Calculated properties

r2SCAN run on monoclinic IrPdPt₂Si₄ (Pm, monoclinic), neutral V_Si (site 1 of 4), 32-atom supercell, referenced to the pure elements (remark: doubtful: it includes the strain energy of another functional's geometry) finished: formation enthalpy = 1.57 eV
PBEsol run on trigonal AlAs₃Ga₂ (P3m1, trigonal), neutral V_Ga (site 1 of 2), 24-atom supercell, referenced to the pure elements (remark: doubtful) finished: formation enthalpy = 3.18 eV
MACE-MPA-0 (machine-learned potential) run on Sn3Ge3Si2 (P3m1), neutral Sn-on-Si antisite (next to 1 Ge and 3 Sn), 32-atom cell, from the pure elements finished: formation enthalpy = 0.09 eV
PET-OMat-S (machine-learned potential) run on trigonal Al₃CuPt (P3m1, trigonal), neutral V_Al (next to 6 Al, 3 Cu and 2 Pt), (0001) biaxial strain ε = +2%, 45-atom cell, relative to the pure elements finished: formation enthalpy = 1.66 eV
MACE-MPA-0 (machine-learned potential) run on orthorhombic CHf₃N₃Zr (Pmm2, orthorhombic), neutral Bᵢ, 32-atom supercell, referenced to the pure elements finished: formation enthalpy = 3.75 eV
SCAN run on tetragonal aluminum arsenide (I4̄m2, tetragonal), neutral Cuᵢ, 32-atom supercell at +1.5% equibiaxial strain parallel to (001), As-rich growth conditions (remark: doubtful: it includes the strain energy of another functional's geometry) finished: formation enthalpy = 2.17 eV
PBEsol run on Mg3PAs (Pmm2), neutral As-on-P antisite, 30-atom cell, from the pure elements finished: formation enthalpy = 0.08 eV
SevenNet-l3i5 (machine-learned potential) run on orthorhombic GeO₄Si (Pmmm, orthorhombic), neutral Si_Ge (site 2 of 2), 36-atom supercell, referenced to the pure elements finished: formation enthalpy = -3.12 eV